- CaMgB4C4 [P4/nbm, tetragonal]: r²SCAN+rVV10 ΔH_f -0.26 eV/atom
- Pd2RhTe2Se [Pnma, orthorhombic]: DFT (PBEsol) ΔH_f -0.33 eV/atom